First-principles data

Q: What does PET-OMat-S (machine-learned potential) give for TiRhCu (space group Cmcm, orthorhombic)?
A: The Hill shear modulus is 44.52 GPa, the VRH Young's modulus is 122.0 GPa, the maximum phonon frequency at Γ (simulation cell) is 260.0 cm^-1, the Poisson's ratio ν_H in the Hill approximation is 0.370, the isotropic aggregate V_P is 5.123 km/s and the polycrystalline transverse sound velocity is 2.324 km/s.